DFT results

Task: estimate the rVV10 result for an As substitutional on S (next to 1 Mo and 2 Nb) in niobium molybdenum vanadium sulfide Nb$_{2}$MoVS$_{8}$ [Pmm2] (12.5% As doping).
Answer: length of lattice vector a 3.239 angstrom, unit-cell parameter b 12.50 angstrom, lattice constant c 5.755 angstrom, mean distance between the dopant and its 3 nearest neighbours 2.732 angstrom and volumetric strain based on volume per atom 0.832 %

Q: What does DFT-r2SCAN give for La$_{4}$Sb$_{3}$Bi [I4/mmm]?
A: The length of lattice vector a is 6.585 angstrom, the lattice constant c is 13.17 angstrom, the ρ$_{calc}$ is 6.572 g/cm³, the nearest-neighbor distance averaged over all atoms is 3.282 angstrom and the average distance from La to its 6 nearest neighbors is 3.292 angstrom.

Task: estimate the DFT-PBEsol result for a film with its surfaces parallel to the (10-10) planes of ordered Zr$_{0.5}$Ti$_{0.5}$Mn$_{2}$ (with a thickness of about 12 Å).
Answer: length of lattice vector a 4.765 angstrom, unit-cell parameter b 7.907 angstrom, nearest-neighbor distance averaged over all atoms 2.417 angstrom and vertical height h between the lowest and highest atoms 11.28 angstrom

Q: What does DFT-PBEsol give for the calcium strontium iron oxide Ca$_{2}$SrFeO$_{6}$ [I4/m]?
A: The length of lattice vector a is 5.535 angstrom, the lattice constant c is 8.333 angstrom, the ρ$_{calc}$ is 4.157 g/cm³, the nearest-neighbor distance averaged over all atoms is 2.003 angstrom and the average distance from Ca to its 12 nearest neighbors is 2.881 angstrom.

Task: estimate the DFT-r2SCAN result for Au substituting for Ta (3-fold site) in Ba5Ta4O15 [P-3m1] (1 in 4).
Answer: length of lattice vector a 5.783 angstrom, lattice constant c 11.89 angstrom, mean distance between the dopant and its 3 nearest neighbours 1.944 angstrom and volumetric strain based on volume per atom -0.202 %

Task: estimate the DFT-r2SCAN result for CdPb$_{3}$S$_{2}$Se$_{2}$ [R-3m].
Answer: length of lattice vector a 4.198 angstrom and lattice constant c 41.27 angstrom

Q: What does DFT-r2SCAN give for a Ca substitutional on Lu in Lu-Cu-In compound LuCuIn [P31m] (sublattice concentration 1/9)?
A: The length of lattice vector a is 7.409 angstrom, the lattice constant c is 3.783 angstrom, the mean distance between the dopant and its 11 nearest neighbours is 3.130 angstrom and the volumetric strain based on volume per atom is 0.937 %.

Task: estimate the DFT-r2SCAN result for the Hf-Ag-Zn compound HfAgZn [P4/nmm].
Answer: length of lattice vector a 3.145 angstrom and lattice constant c 10.75 angstrom